Computed values

Within HSE, rhombohedral SbInSe2 (R-3m, #166) is found to have a calculated band-gap energy of 0.00 eV.
trigonal MgZn5S6 (P3m1, #156) was studied in GW (G0W0 from HSE06), where its calculated band-gap energy equals 4.01 eV.
Zn3HgSe2STe (Pm) was studied in GGA-PBEsol, where its calculated band-gap energy equals 0.19 eV.
Within LAK, trigonal Hf3ZrC2S2 (P3m1, #156) is found to have a calculated band-gap energy of 0.00 eV.
Within HSE, tetragonal Ba2SrMg (P4/mmm, #123) is found to have a calculated band-gap energy of 0.00 eV.
HgZnSe2 (Cm) (at 2 GPa) was studied in r²SCAN, where its calculated band-gap energy equals 0.44 eV.
rhombohedral CsRbHCl (R3m, #160) ((0001) in-plane biaxial strain of +1.6%, no out-of-plane cell relaxation) was studied in evGW0@r2SCAN, where its calculated band-gap energy equals 6.11 eV.
La3H3I2ClBr3 (Cm) was studied in rVV10, where its calculated band-gap energy equals 3.28 eV.
Within GGA-PBEsol, In2PBi (I-42d) is found to have a calculated band-gap energy of 0.00 eV.
Within HSE, tetragonal CdSiN2 (I-42d, #122) (pressurized to 2 GPa) is found to have a calculated band-gap energy of 3.14 eV.
Measurements on unstrained KTaO3 (cubic perovskite, Pm-3m) find a band gap of 3.57 eV (electroreflectance). cubic potassium tantalate (Pm-3m, #221) (+0.5% strain applied along the [110] axis) was studied in r²SCAN, where its calculated band-gap energy equals 2.57 eV.
Within HSE06+D3, trigonal Al4Se3SCl4 (P3m1, #156) is found to have a calculated band-gap energy of 4.68 eV.
tetragonal CaPdAuAg (I-4m2, #119) was studied in HSE12s, where its calculated band-gap energy equals 0.00 eV.
Within HSE, tetragonal TiNbGa2As2 (P4mm, #99) (constrained to the TiNbSi2As2 lattice) is found to have a calculated band-gap energy of 0.00 eV.
Experiment gives CrSi2 (P6222) a band gap of 0.35 eV (C40, thermal gap, resistivity and Hall effect). C40 CrSi2 (P6222) was studied in GW (G0W0 from HSE06), where its calculated band-gap energy equals 0.78 eV.
rhombohedral CaBiO3 (R3, #146) was studied in HISS, where its calculated band-gap energy equals 3.59 eV.
orthorhombic GeSi2 (Imm2, #44) was studied in r2SCANh, where its calculated band-gap energy equals 1.16 eV.
hexagonal Sr2PtCuAs2 (P-6m2, #187) was studied in SCAN, where its calculated band-gap energy equals 0.00 eV.
Within HISS, orthorhombic YMn2Si2 (Fmmm, #69) is found to have a calculated band-gap energy of 0.00 eV.
Within HISS, trigonal In2PAs (P3m1, #156) is found to have a calculated band-gap energy of 1.29 eV.
tetragonal potassium selenate (I4/mmm, #139) was studied in TM, where its calculated band-gap energy equals 0.16 eV.
cubic MgScPdCu (F-43m, #216) was studied in HSE, where its calculated band-gap energy equals 0.00 eV.
tetragonal Cs4OI2 (I4/mmm, #139) was studied in r2SCAN0, where its calculated band-gap energy equals 2.92 eV.
Within HSE, CsAcSeS (P2/m) is found to have a calculated band-gap energy of 3.29 eV.